Task: estimate the r2SCAN result for the recoil ejection of Cl from the surface of rearranged form of amorphous Al2O3 with OH, then modified (added HCl: 0.9 per nm²) (kick along the outward normal to the Cl atom, which has 1 Cl-Al bond to the surface and lies 0.34 Å below the highest atom, 1.11 nm² cell at 0 K) (remark: a learned potential made the glass).
Answer: length of the Cl-Al bond anchoring it to the surface prior to recoil 2.18 Å, Bader charge on the kicked Cl atom before the kick -0.84 e and mean Bader charge on the bonded Al neighbors before the kick 2.49 e